Computed values

GaB₃N₂P₂, ultrathin sheet by hybrid DFT (HSE06) (remark: doubtful) → electron affinity χ 3.21 eV
ordered SnSe₀.₇₅Te₀.₂₅, ultrathin sheet by hybrid DFT (HSE06) → electron affinity χ 3.17 eV